TaW₂ [Fmmm, no. 69], (001) plane strained biaxially by +2.4%, remaining dimensions unchanged by MACE-MPA-0 (machine-learned potential) => lowest optical phonon at the zone centre (negative if imaginary) 106.2 cm⁻¹
TaVN₂ [P-6m2, no. 187], (0001) plane strained biaxially by +2% by PET-OMAD-S (machine-learned potential) => lowest optical phonon at the zone centre (negative if imaginary) 205.6 cm⁻¹
Cd2Cl3Br [P3m1] by PBE+D3(BJ) => lowest optical phonon at the zone centre (negative if imaginary) 20.61 cm⁻¹, mean electronic relative permittivity 3.671
ilmenite-type LiNbO3 [R-3], +1.2% biaxial strain in the (0001) plane by DFT (PBEsol) => lowest optical phonon at the zone centre (negative if imaginary) 166.5 cm⁻¹
Au₂NiAg [F-43m, no. 216] by DFT-LDA => lowest optical phonon at the zone centre (negative if imaginary) 124.7 cm⁻¹
SnO2 [Fd-3m] by DFT-LDA => lowest optical phonon at the zone centre (negative if imaginary) -119.7 cm⁻¹, mean electronic relative permittivity 2.647, long-wavelength refractive index (mean over directions) 1.627, birefringence (extraordinary less ordinary index) 0.000; vs experimental value: SnO2 (P42/mnm): electronic permittivity 4.1 (approximate value); SnO2 (cassiterite, P42/mnm): size of the birefringence 0.096 (at 589 nm, mean value, natural mineral); SnO2 (tetragonal, P42/mnm): refractive index 1.997 (293 K)
ordered Zn₀.₅Cd₀.₅Te [P-4m2, no. 115], (001) plane strained biaxially by +2.4% by PBEsol+D3(BJ)+U => lowest optical phonon at the zone centre (negative if imaginary) 38.42 cm⁻¹
Rb2TaNbO6 [P4/mmm] by DFT (PBEsol) => lowest optical phonon at the zone centre (negative if imaginary) -223.8 cm⁻¹, mean electronic relative permittivity 6.297, long-wavelength refractive index (mean over directions) 2.509
GeSi₂ [C2/m, no. 12], (001) plane strained biaxially by -3% by GFN1-xTB (tight binding) => lowest optical phonon at the zone centre (negative if imaginary) 79.93 cm⁻¹
ZnGeO₃ (zinc metagermanate) [R-3, no. 148], at the lattice parameters of ZnSnO₃ by PET-MAD-S 1.6 (machine-learned potential) => lowest optical phonon at the zone centre (negative if imaginary) 64.62 cm⁻¹
Li₄AsH [I4₁/a, no. 88] by DFT (PBEsol) => lowest optical phonon at the zone centre (negative if imaginary) 70.33 cm⁻¹, mean electronic relative permittivity 7.424, long-wavelength refractive index (mean over directions) 2.725
GaC [P6₃/mmc, no. 194], at the lattice parameters of NbC by PET-OMAD-S (machine-learned potential) => lowest optical phonon at the zone centre (negative if imaginary) -27.68 cm⁻¹
rutile-type iridium oxide, +2% [001] uniaxial strain by DFT (PBEsol) => lowest optical phonon at the zone centre (negative if imaginary) 179.6 cm⁻¹
Mo2AsP [P-6m2] by MACE-MPA-0 (machine-learned potential) => lowest optical phonon at the zone centre (negative if imaginary) 142.5 cm⁻¹
Sr4Pb3 [I-43d] by DFT (PBE) => lowest optical phonon at the zone centre (negative if imaginary) 23.01 cm⁻¹
TiPdSi2 [Pmmm] by PET-OMat-S (machine-learned potential) => lowest optical phonon at the zone centre (negative if imaginary) 75.05 cm⁻¹
BaSbBr [Fmmm, no. 69] by SevenNet-0 (machine-learned potential) => lowest optical phonon at the zone centre (negative if imaginary) -29.50 cm⁻¹
NaAlSi [P4/nmm, no. 129] by DFT (PBEsol) => lowest optical phonon at the zone centre (negative if imaginary) 108.3 cm⁻¹
HgBr₂ (mercuric bromide) [P4₂/nmc, no. 137], (001) plane strained biaxially by -1% by DFT-LDA => lowest optical phonon at the zone centre (negative if imaginary) 12.34 cm⁻¹
LaPd₂Al₃ [P6/mmm, no. 191] by PET-OMat-S (machine-learned potential) => lowest optical phonon at the zone centre (negative if imaginary) 102.4 cm⁻¹
ordered In₀.₅Ga₀.₅N [P3m1, no. 156], (10-10) plane strained biaxially by +2% by DFT (PBEsol) => lowest optical phonon at the zone centre (negative if imaginary) 104.2 cm⁻¹
SnSi₅C₆ [P3m1, no. 156] by PET-MAD-S 1.6 (machine-learned potential) => lowest optical phonon at the zone centre (negative if imaginary) 92.41 cm⁻¹
Ti2SiGe [P2/m] by DFT (r2SCAN) => lowest optical phonon at the zone centre (negative if imaginary) 95.66 cm⁻¹
HfO₂ (hafnium oxide) [I4₁/amd, no. 141], at the lattice parameters of TiO₂ by DFT (PBEsol) => lowest optical phonon at the zone centre (negative if imaginary) -177.3 cm⁻¹, mean electronic relative permittivity 4.275; vs experimental value: unstrained HfO2 (phase not stated): electronic permittivity 4 (refractive index squared)
SrMnO3 [P63/mmc], on the lattice of BaMnO3 by PET-OMat-S (machine-learned potential) => lowest optical phonon at the zone centre (negative if imaginary) -117.2 cm⁻¹
Li₃SbO₄ (lithium orthoantimonate) [Pmn2₁, no. 31] by PET-OMAD-S (machine-learned potential) => lowest optical phonon at the zone centre (negative if imaginary) 94.92 cm⁻¹
Sc₄YN₅ [I4/mmm, no. 139] by PET-MAD-S 1.6+D3(BJ) (machine-learned potential) => lowest optical phonon at the zone centre (negative if imaginary) 137.8 cm⁻¹
wurtzite silicon carbide, (0001) plane strained biaxially by +1.5%, remaining dimensions unchanged by DFT (PBE) => lowest optical phonon at the zone centre (negative if imaginary) 257.5 cm⁻¹
CuAl4 [Ccce] by MACE-MPA-0 (machine-learned potential) => lowest optical phonon at the zone centre (negative if imaginary) 60.10 cm⁻¹
Sr2ZrSnO6 [Amm2] by DFT (PBEsol) => lowest optical phonon at the zone centre (negative if imaginary) 25.06 cm⁻¹
hcp Y [P63/mmc] by DFT (PBEsol) => lowest optical phonon at the zone centre (negative if imaginary) 87.95 cm⁻¹
RuRhAl₂ [P4/mmm, no. 123], +1% [110] uniaxial strain by MACE-MPA-0 (machine-learned potential) => lowest optical phonon at the zone centre (negative if imaginary) 131.1 cm⁻¹